{"formula": "CuPt₄Ti", "sg": "F4̄3m, No. 216", "case": "on the lattice of TiCo4Cu", "xc": "MACE-MPA-0 (machine-learned potential)", "longitudinal speed of sound in a polycrystal [km/s]": 7.254, "transverse speed of sound in a polycrystal [km/s]": 3.119, "elastic Debye temperature [K]": 457.1}
{"formula": "Al5P2AsSb2", "sg": "Cc", "xc": "PET-OMAD-S (machine-learned potential)", "longitudinal speed of sound in a polycrystal [km/s]": 5.569, "transverse speed of sound in a polycrystal [km/s]": 3.108, "elastic Debye temperature [K]": 357.1}